BAM (AlMgB<sub>14</sub>) by r²SCAN => per-axis rms displacement of Mg atoms from equilibrium at 0 K 0.067 Å, per-axis rms displacement of Al atoms from equilibrium at 0 K 0.048 Å, per-axis rms displacement of B atoms from equilibrium at 0 K 0.051 Å
marinite Li<sub>2</sub>FeS<sub>2</sub>O<sub>8</sub> by r2SCAN+U => total magnetic moment per atom 0.0 μB/atom